Calculated properties

Compound  Space group  Functional  Formation enthalpy [eV atom⁻¹]
rhombohedral As4Te3  R-3m, #166  r²SCAN+rVV10  0.1